Simulation summary

formula & symmetry & system & theory & remark & energy of substitution [eV] \\
\hline
Ca2Al2O5 & Ima2 & Na atom occupying a Ca lattice site, on 1 of 8 sublattice sites & HSE & doubtful: it includes the strain energy of another functional's geometry & 5.1 \\
Ba2ZrSnO6 & Fm-3m & Pb atom occupying a Sn lattice site, on 1 of 4 sublattice sites & GGA-PBEsol & doubtful: it includes the strain energy of another functional's geometry & 2.5 \\
Zr6AlC4 & P2_1/m & Pb atom occupying an Al lattice site, on 1 of 4 sublattice sites & HSE & - & 0.2 \\
MoSn2 & I4/mcm & Ge substituting for Sn, 1 in 16 & AM05 & doubtful: it includes the strain energy of another functional's geometry & 0.2 \\
Sr2PtH4 & I4/mmm & Ag atom occupying a Pt lattice site, on 1 of 5 sublattice sites & HSE & doubtful: it includes the strain energy of another functional's geometry & 1.9 \\
Cs2Zn3S4 & Ibam & Al substituting for Zn (site 2 of 2), 1 in 12 & PET-OMat-S+D3(BJ) (machine-learned potential) & - & -0.5 \\
quadruple perovskite LaCr4Cu3O12 & - & Cl atom occupying an O lattice site, on 1 of 24 sublattice sites & r2SCAN+rVV10 & doubtful: it includes the strain energy of another functional's geometry & 2.8 \\
Rb2PoBr6 & Fm-3m & In atom occupying a Po lattice site, on 1 of 4 sublattice sites & GGA-PBEsol & doubtful: the cell isn't fully relaxed & 0.0 \\
Sc5ZrRh4 & P4/mmm & Ti atom occupying a Sc lattice site (site 1 of 3), on 1 of 20 sublattice sites & r²SCAN & - & 0.7 \\
stannite Cu2ZnSnSe4 & - & Sc atom occupying a Sn lattice site, on 1 of 4 sublattice sites & HSE & doubtful: it includes the strain energy of another functional's geometry & -2.3 \\
Ti2Ru5Al3 & P-1 & Cd atom occupying an Al lattice site (site 1 of 2), on 1 of 9 sublattice sites & HSE & - & 3.3 \\
Ti4Co7Ge6 & Im-3m & As atom occupying a Ge lattice site, on 1 of 12 sublattice sites & PET-OMat-S (machine-learned potential) & - & -0.2 \\
Zr5Ge4 & P6_3/mcm & Sc atom occupying a Zr lattice site (8-fold site), on 1 of 20 sublattice sites & r²SCAN & - & 0.3 \\
TaMoS3Se & Cm & I atom occupying a S lattice site (site 1 of 3), on 1 of 18 sublattice sites & HSE06+D3(BJ) & doubtful: it includes the strain energy of another functional's geometry & 0.6 \\
Hf4ZnC2Sb & P-6m2 & Ta atom occupying a Hf lattice site (site 1 of 2), on 1 of 16 sublattice sites & GGA-PBEsol & - & 0.8 \\
Na2BaMgP2O8 & P-3 & S atom occupying an O lattice site (5-fold site), on 1 of 24 sublattice sites & SevenNet-l3i5+D3(BJ) (machine-learned potential) & - & 3.0 \\